Computed values

| formula | space group | case | functional | result |
|---|---|---|---|---|
| ordered Ge0.125Si0.875 | P-4m2 | - | PET-MAD-S 1.6 (machine-learned potential) | volume per atom 20.5 A^3/atom |
| ordered In0.25Ga0.75P | Cm | biaxial ε_∥ = +2.4%, (100) plane | HSE06@PBE | theoretical smallest direct gap 1.568 eV |